RbFe2F7 [P-62m] by r²SCAN+U => net magnetization 0.0 μB/atom
LiAcTiO4 [I-4, #82] by hybrid DFT (HSE06) => net magnetization 0.0 μB/atom
GdAl4C4 [P-3m1] by DFT (r2SCAN) => net magnetization 0.7 μB/atom
CrPS4 [C2/m, #12] by r²SCAN+rVV10 => net magnetization 0.0 μB/atom
EuBi2O4I [P4/mmm, #123] by DFT-PBE => net magnetization 0.0 μB/atom
Pa2CdAs4 [I-42d] by r²SCAN+rVV10 => net magnetization 0.0 μB/atom
UNiC2 [P4/nmm, #129] by DFT (r2SCAN) => net magnetization 0.5 μB/atom
Cs3Pd(CN)3 [P-62m, #189] by DFT (r2SCAN) => net magnetization 0.0 μB/atom
HfMnH7 [R3m, #160] by DFT-PBE => net magnetization 0.0 μB/atom
Nb3WB2C3 [R3m, #160] by DFT (r2SCAN) => net magnetization 0.0 μB/atom
Fe3Ni [R-3m, #166] by DFT (r2SCAN) => net magnetization 2.3 μB/atom
Rb3Mo2Cl9 [P63/mmc, #194] by r²SCAN+rVV10 => net magnetization 0.0 μB/atom
RaVHO2 [Cmcm, #63] by r²SCAN+U+rVV10 => net magnetization 0.0 μB/atom
Eu3Cr2O7 [I4/mmm, #139] by DFT (r2SCAN) => net magnetization 0.0 μB/atom
Li7Lu3Cu2As6 [P31m, #157] by DFT (r2SCAN) => net magnetization 0.0 μB/atom
Ni3Cd2In [P6/mmm] by DFT (r2SCAN) => net magnetization 0.0 μB/atom